DFT results

Crystal; Space group; Case; Method; Remark; Result; experiment
tetradymite-type Bi₂TeSe₂; -; -; r2SCAN; -; K0 23 GPa; -
tetragonal Ta₅W₁₇GeSb; #139; -; r2SCAN; -; magnetic moment 0.00 μ_B/atom; -
orthorhombic K₂TiCl₄; #55; -; r2SCAN+U; -; average volume per atom 27.7 Å³/atom; -
tetragonal Na₄RhH₅(121) surface; #87; -; r2SCAN+rVV10; perhaps lowered by a distortion; specific surface energy 0.25 J m⁻²; -
Heusler Fe₂MnSi(111) surface; -; -; r2SCAN; -; specific surface energy 2.40 J m⁻²; -
tetragonal MgAs₄; #92; -; r2SCAN+rVV10; -; K0 51 GPa; -
Cu4Si; P213; -; r2SCAN; -; "density 8.01 g/cm3; energy relative to competing phases -8 meV per atom; N(EF) 0.26 per eV per atom"; Cu4Si (phase not stated): density = 7.53 g/cm³
tetragonal Be₃TeSe₂; #119; -; DD-r2SCANH with spin-orbit coupling; -; energy by which the lowest direct gap exceeds the band gap with the DD-r2SCANH functional 0.33 eV; -
triclinic Ca₆La₅AuGa₁₈O₆S₃₆; #1; -; HSE06; -; "calculated Eg^SOC 1.81 eV; density 3.78 g/cm3; energy relative to competing phases 24 meV per atom"; -
tetragonal TcO(PO₄); #85; -; r2SCAN; -; "shear modulus 30 GPa; tensile modulus 72 GPa"; -
monoclinic Ga₄As₂O₉; #10; -; HSE06; -; "calculated Eg^dir 4.29 eV; calculated Eg^SOC 4.28 eV"; -
tetragonal La₂ZnO₄; #138; -; r2SCAN; -; formation enthalpy -3.05 eV/atom; -
orthorhombic FeNiGa₆; #31; -; r2SCAN+rVV10; -; "maximum local magnetic moment 0.69 μ_B; μ_0M_s 0.00 T; Fermi-level spin polarization magnitude 0.00 %; min(E_non-FM) − EFM -8 meV per magnetic atom"; -
C40 WSi₂; -; -; r2SCAN; -; calculated E_gap 0.13 eV; WSi2 (hexagonal, P6222): band gap = 0.4 eV (film, from temperature dependence of resistivity, resistivity versus temperature)
monoclinic (H₃O)₂(NO₂)(NO₃)₃; #4; -; r2SCAN+rVV10; -; formation enthalpy -0.57 eV/atom; -
cubic Rb₂Bi₂Si₃O₁₂; #198; -; r2SCAN; -; magnetic moment 0.00 μ_B/atom; -
trigonal LiInP₂Se₆; #163; -; HSE06; -; calculated E_gap 1.93 eV; -
RaSnO3; Pm-3m; -; HSE06; -; "calculated Eg^dir 2.35 eV; calculated Eg^SOC 2.13 eV"; -
cubic CsBaBiTeO₆; #216; -; r2SCAN; -; "shear modulus 63 GPa; tensile modulus 161 GPa"; -
cubic Cs₂NaAsO₃; #198; -; r2SCAN+rVV10; with most of the surface rearranged; "⟨γ⟩_Wulff 0.35 J m⁻²; area fraction of the dominant facet family in the Wulff shape 49 %; flatness of the equilibrium crystal shape 1; elongation of the Wulff shape 1; equilibrium crystal shape (ECS) sphericity Ψ 0.94; nanoparticle formation energy (size 5 nm) -1.632 eV/atom"; -
InAlS2; C2/c; carriers: holes; HSE06; -; "HSE06 hole effective mass along the lightest direction 0.59 m_0; HSE06 hole effective mass along the heaviest direction 3.84 m_0; assured DOS mass md* for holes from HSE06 1.76 m_0; HSE06 hole complexity factor 1.7; assured p-type complexity factor at the HSE06 level 1.7; minimum vertical separation between the two highest valence bands near the VBM (HSE06) 0.22 eV"; -
hexagonal Mg₄CdTe₅(101̄10) surface; #194; -; r2SCAN+rVV10; about 0.3 eV more on a face of like energy; "depth of the conduction band minimum below the vacuum level in semilocal DFT 4.19 eV; semilocal ionisation potential IP = E_vac − EV 5.05 eV"; -
rhombohedral Ba₇Zn₂In₄Sn₆Br₂; #160; -; r2SCAN+rVV10; -; magnetic moment 0.00 μ_B/atom; -
KNaY2Zr2O8; P-421m; -; HSE06; -; calculated Eg^dir 5.16 eV; -